compound	case	method	calculated bandgap [eV]
As2Te3	ultrathin sheet, +1.2% equibiaxial in-plane strain	r2SCAN	0.58